Calculated properties

rhombohedral Ca2Na2SiTe (R-3m) / r²SCAN+rVV10 / net magnetic moment μ 0.00 μB per atom
MnWO4 (P2/c) / r²SCAN+U / net magnetic moment μ 0.00 μB per atom
Sr5Bi2Te2 (R3) / r²SCANh / net magnetic moment μ 0.00 μB per atom
double perovskite MgO6Sr2W (I4/m) / r²SCAN+rVV10 / net magnetic moment μ 0.00 μB per atom